First-principles data

## LaAlO<sub>3</sub> (amorphous), reaction La-O + CH3OH → La-OCH3 + H-O of one molecule with one La-O bond, attack at the La of one LaO7 unit, on a typical 2.64 Å bond whose leaving O is linked to 2 Al and 1 La at 92° and 113° to it
transition-state theory on r²SCAN+rVV10 results
remark: not checked against measurements; a learned potential made the glass; other bonds change too; the search is unsure in glasses with a metal; rough, as the saddle's unstable mode wasn't resolved; the attacked bond doesn't fully break; no tunnelling or back reaction
intrinsic rate constant at 400 °C with the molecule in place at the bond (log10 of the value in s⁻¹): 9.4
reaction rate per bond at 400 °C in equilibrium with a gas reservoir at 1 bar (log10 of the value in s⁻¹): -14.5
intrinsic rate constant at 900 °C with the molecule in place at the bond (log10 of the value in s⁻¹): 10.8
reaction rate per bond at 900 °C in equilibrium with a gas reservoir at 1 bar (log10 of the value in s⁻¹): -7.2

## β-phase Ga<sub>2</sub>O<sub>3</sub>(010) surface after hydroxylation, with areal densities of 5.8 nm⁻² for terminal OH and 5.8 nm⁻² for bridging OH, reaction O-H* + In(acac)3 → O-In(acac)2* + Hacac (first ligand exchange), periodic surface cell, 1.37 nm²
rev-vdW-DF2//r²SCAN+rVV10 results
remark: not checked against measurements; a bond of the adsorbed molecule has already changed
adsorption energy of the reactant before it reacts (negative values mean binding): -1.73 eV

## SnO<sub>2</sub> (amorphous), reaction Sn-O + CH3OH → Sn-OCH3 + H-O of one molecule with one Sn-O bond, for cleavage of one 1.92 Å bond selected for a low transition-state energy, where the attacked Sn has 6 O neighbors and the departing O has 2 Sn neighbors, with an Sn–O–Sn angle of 140°
transition-state theory on r²SCAN+rVV10 results
remark: not checked against measurements; a learned potential made the glass; other bonds change too; may be several orders of magnitude too high; the search is unsure in glasses with a metal; includes the molecule's move from another atom, where it may react more easily; rough, as the saddle's unstable mode wasn't resolved; the attacked bond doesn't fully break; no tunnelling or back reaction
intrinsic rate constant at 25 °C with the molecule in place at the bond (log10 of the value in s⁻¹): 1.7

## the aqueous cleavage of the W-O bond of WO2(OH)-OWO2OH (a cluster model of WO3) by H3PO4, 6 further explicit waters, etchant at 1 mol/L, a path on which the metal first binds the new group
LC-ωPBE-D3(BJ)/SMD//B3LYP-D4 results
remark: this method missed its lab check; includes the metal's uptake of water; the metal may hold too few waters; forms with a further bridge, which can be much lower, were left out
free energy of the pre-reaction complex with respect to the isolated reactants at 25 °C: -58.8 kJ mol⁻¹
first transition-state free energy referenced to the reactants at infinite separation (tungsten–oxygen bond formation, 25 °C): -34.8 kJ mol⁻¹
relative free energy of the pre-cleavage intermediate carrying a new non-aqua ligand on the metal (25 °C, sum of isolated reactants set to zero): -66.2 kJ mol⁻¹
ΔG<sub>PC</sub> relative to isolated reactants (T = 25 °C): -55.6 kJ mol⁻¹

## adsorbed CO on RhAl(110) (mixed Al/Rh termination, Cl precoverage 4.0 nm⁻²), cell cross-section 1.01 nm^2
r²SCAN+rVV10//rev-vdW-DF2 results
remark: the same calculation in rev-vdW-DF2 missed its lab check on clean surfaces
energy of adsorption (negative = exothermic): -1.84 eV
coverage-induced change in adsorption energy from the clean surface (positive if weaker): 0.22 eV

## Si on B's site beside an adatom of H in free-standing monolayer h-BN
r²SCAN+rVV10 results
remark: depends on the cell's size; a lower bound, as the guest's own compounds aren't counted; not checked against measurements
formation energy when neutral (B-rich, with Si from diamond-structure Si and H from H2 gas): 1.19 eV
formation energy when neutral (N-rich, with Si from diamond-structure Si and H from H2 gas): -1.50 eV

## a Ge dangling bond (backed by two Ge and one Si) with added OH near the interface of SiO2 on relaxed Si0.25Ge0.75(001), 0.5 Å into the Si0.25Ge0.75 from interface 2
HSE results
remark: one site in one model; the site was built around H, so may be tight; a lower structure may be missing; not checked against measurements
ΔE<sub>pass</sub> vs. O<sub>2</sub> and H<sub>2</sub> molecules, Fermi level at the Si<sub>0.25</sub>Ge<sub>0.75</sub> midgap (exothermic < 0): -3.22 eV
H<sub>2</sub>O-based passivation reaction energy with 1/2 H<sub>2</sub> by-product (negative if exothermic), Fermi energy at mid-gap of Si<sub>0.25</sub>Ge<sub>0.75</sub>: -0.61 eV

## the reaction SiF* → F* + Si* on Ir(100)
optB88-vdW//rev-vdW-DF2 results
remark: the same calculation in rev-vdW-DF2 missed its lab check
forward barrier E<sub>a</sub>,fwd, referenced to the adsorbed reactant: 2.30 eV

## non-crystalline Ga-Zn oxide of metal composition Ga:Zn = 1:5, Zn atom (bonded to 4 O; 2.53 Å from the defect) at interstitial H (charge -1; as a hydroxyl; nearest metals Zn at 2.5 Å, Zn at 2.5 Å, Zn at 3.3 Å, Zn at 3.4 Å and Zn at 3.6 Å)
LAK on r²SCAN geometries results
remark: such values missed their lab check; a learned potential made the glass; it may ionize in a larger cell; metals trap two of the electrons, and in HSE06 such forms are almost never as stable as charge +1
⁶⁷Zn quadrupolar coupling constant C_Q: -7.1 MHz

## chlorinated (-111) facet of m-HfO<sub>2</sub> carrying 9.2 Cl per square nanometre, ligand transfer Cl* + HI → I* + HCl, which hands I to a top Hf atom (originally bonded to 4 O and 3 Cl), 1.31 nm^2 surface supercell
r²SCAN+rVV10 results
remark: this method missed its lab check on barriers; a lower path may exist; includes the strain of a crowded layer; the product has a lower form; the saddle may be that of another motion
largest cumulative energy rise from any state to a later one on the reaction and desorption pathway: 1.95 eV

## clean (110)-oriented GaP surface, reaction NH3(g) → NH2* + H* (dissociative adsorption; NH2 goes to the Ga atom and H to the P atom) at two bonded surface atoms (bare Ga and bare P), slab area 1.25 nm² per cell
RPBE//r²SCAN+rVV10 results
remark: r2SCAN+rVV10 missed its lab check on barriers
ΔE‡ relative to the adsorbed reactants: 1.91 eV
ΔE‡ relative to separated reactants: 1.08 eV
activation barrier for the reverse reaction: 1.05 eV

## gaseous PtMe(cod), name: (1,5-cyclooctadiene)(methyl)platinum
binary-encounter-Bethe (BEB) theory on G0W0 levels//ωB97X-D3(BJ) results
remark: not checked against measurements
σ<sub>ion</sub> (total, electron impact, 8 eV): 0.322 Å²
σ<sub>ion</sub> (total, electron impact, 10 eV): 1.58 Å²
σ<sub>ion</sub> (total, electron impact, 12 eV): 3.42 Å²
σ<sub>ion</sub> (total, electron impact, 15 eV): 7.50 Å²
σ<sub>ion</sub> (total, electron impact, 20 eV): 14.8 Å²
σ<sub>ion</sub> (total, electron impact, 30 eV): 24.9 Å²

## SiH<sub>2</sub>Cl<sub>2</sub>(ads) → SiHCl<sub>2</sub>(ads) + H(ads) on C54 TiSi<sub>2</sub>(111) (Si termination, CH<sub>3</sub> precoverage 10.3 nm⁻²), cell cross-section 1.36 nm^2
harmonic transition-state theory on RPBE//rev-vdW-DF2 results
remark: the surface itself rearranges; the layer rearranges into a lower form than its reference; an adsorbed state may be short-lived; the layer has a lower arrangement that the search missed; counts from the reactant's rearranged layer; may include a further rebuilding of the surface; the barrier may be too low, as DFT didn't follow the whole path; the reactant is unbound in this method, so this means little
200 °C forward rate constant, log10(k/s⁻¹): -12.8
300 °C forward rate constant, log10(k/s⁻¹): -8.4
400 °C forward rate constant, log10(k/s⁻¹): -5.3

## clean Cu<sub>2</sub>O(111), C atom (in C4H10Al; bonded to 3 H and C, and to Cu of the surface; one of 2 alike) of reacted AlEt3 (split into C4H10Al (on Cu and O) and C2H5O (with O from the slab, with no bond to the surface)), coverage 0.81 × 10¹⁴ cm⁻²
PBEsol ΔSCF on r²SCAN+rVV10 geometries results
remark: its lab check passed, but had no case like this; another termination may be more stable; the surface is metastable, as it has a lower form; other products may be lower
binding energy E<sub>b</sub> of the carbon 1s level with respect to the vacuum level of the surface without adsorbates (calibrated to one measured line): 290.25 eV

## non-crystalline In-Ga oxide of metal composition In:Ga = 1:1, In atom (bonded to 4 O; to 5 O without the defect; 2.30 Å from the defect) at an O vacancy (charge +2; the missing O was bonded to 2 In and 1 Ga; nearest metals In at 2.3 Å, In at 2.4 Å, Ga at 3.3 Å, In at 3.4 Å and In at 3.6 Å)
r²SCAN results
remark: not checked against measurements; a learned potential made the glass; without the cell's charged background, about 0.2 eV higher per unit of positive charge; with the core hole its sign may differ
initial-state contribution to the In 1s binding energy shift from the average over In atoms in the defect-free film: 0.74 eV
initial-state In 1s core-level binding energy shift relative to the same atom in the defect-free structure: 0.45 eV

## near-interface V_Ge in a SiO<sub>2</sub>/Si<sub>0.75</sub>Ge<sub>0.25</sub>(001) stack (Si<sub>0.75</sub>Ge<sub>0.25</sub> strained to the Si lattice), d = 4.7 Å into Si<sub>0.75</sub>Ge<sub>0.25</sub>, interface 2, 1 Ge + 3 Si neighbours bonded to the site, E<sub>F</sub> at VBM of Si<sub>0.75</sub>Ge<sub>0.25</sub>, Ge reference
HSE results
remark: one site in one model; a nearby site is lower; a lower state of another sort isn't counted; not checked against measurements
formation energy for a defect charge of 0: 3.65 eV

## the aqueous oxidation of the Ge-Ge bond of GeH(GeH3)(OH)-GeH3 (a cluster model of germanium) by H2O2 with NH3, 3 further explicit waters, etchant at 1 mol/L, its parts already together, one-step oxidation
LC-ωPBE-D3(BJ)/SMD//B3LYP-D4 results
remark: this method missed its lab check; the change with temperature is unreliable; ωB97M-V's barriers for Ge and SiGe are far above those from measured etch rates
log10 of the pseudo-first-order Eyring rate constant per bond in s⁻¹ at 80 °C and 1 mol/L preassociated etchant: -8.8

## V_C near the interface of SiO<sub>2</sub> on the 4H polytype of SiC, (11-20) face, 4H-SiC side of interface 1, depth 6.9 Å, site with 4 Si neighbors
r²SCAN results
remark: one site in one model; a metastable level in HSE06; the same calculation in HSE06 missed its lab check
0/-1 trap level above the valence band edge of 4H-SiC: 2.35 eV
-1/-2 trap level above the valence band edge of 4H-SiC: 2.32 eV

## W at the coincidence boundary between Rh (111) and Ti (0001), interfacial solute density of one atom per 1.00 nm², 16:13 surface cells in coincidence at 13.9°, titanium layer strained by 1.6% and 1.6%
r²SCAN results
remark: not checked against measurements; an idealized interface, with no sites tried inside the Ti
segregation energy at the preferred site with respect to the substitutional position in bulk Rh (negative = exothermic): 0.29 eV

## Ge(110) surface with each topmost Ge atom bonded to one H atom, etch step (*Ge)(*GeH)2Ge(OCH3) + HF(g) → (*Ge)(*GeH)GeF(OCH3) + *GeH2 (HF breaking the Ge-Ge chain bond), supercell cross-section 1.36 nm²
transition-state theory on HSE06-D3(BJ)//r²SCAN+rVV10 with a ωB97M-V cluster correction results
remark: r2SCAN+rVV10 missed its lab check on barriers
log10 of the rate of passage through the TS in s⁻¹ per free site from the gas-phase reactant at 1 Torr and 25 °C: -28.6
log10 of the rate of passage through the TS in s⁻¹ per free site from the gas-phase reactant at 1 Torr and 250 °C: -15.1
log10 of the rate of passage through the TS in s⁻¹ per free site from the gas-phase reactant at 1 Torr and 600 °C: -7.7
decadic logarithm of the barrier-crossing rate constant in s⁻¹ from the adsorbed state at 25 °C: -25.3
decadic logarithm of the barrier-crossing rate constant in s⁻¹ from the adsorbed state at 250 °C: -9.0
decadic logarithm of the barrier-crossing rate constant in s⁻¹ from the adsorbed state at 600 °C: -0.3

## the gas-phase dissociative ionization e⁻ + Ru(NMe2) → Ru + NMe2⁺ (rearranged) + 2 e⁻
B2GP-PLYP-D3(BJ)//ωB97X-D3(BJ) results
remark: not checked against measurements; an atom's spin-orbit lowering may be too small
thermodynamic energy threshold E<sub>thr</sub> at 0 K: 8.03 eV

## single niobium solute atom on a substitutional site 1.8 Å below the (100) surface of copper
rev-vdW-DF2 results
h_Nb above the clean-surface top atomic plane: -1.63 angstrom
distance of Nb from the ideal lattice position: 0.12 angstrom
Nb–Cu NN distance: 2.58 angstrom
Bader charge on Nb: 0.98 e
maximum relaxation distance of any host atom: 0.18 angstrom

## non-crystalline In-Zn oxide of metal composition In:Zn = 2:1, O atom (bonded to 4 Zn at 1.91 to 2.29 Å), quenched sample no. 8, free of defects
HSE06 on r²SCAN geometries results
remark: such values missed their lab check; a learned potential made the glass
electric quadrupole coupling constant C_Q of the O-17 nucleus: 1.83 MHz

## Ga/Ta-substituted SrZrO<sub>3</sub> in the perovskite structure (1 Zr-site Ga and 1 Zr-site Ta per 8 f.u.), lowest-energy arrangement found, stress-free, space group P-1, pseudocubic axes with a ≤ b ≤ c, single domain at 0 K, clamped strain
GGA-PBEsol results
remark: not checked against measurements
effective k value along c over ±1 MV/cm: 44.4
ΔP<sub>c</sub> at 1 MV/cm: 3.84 μC cm⁻²
energy stored per unit volume in a 1 MV/cm field parallel to c: 1.91 J/cm³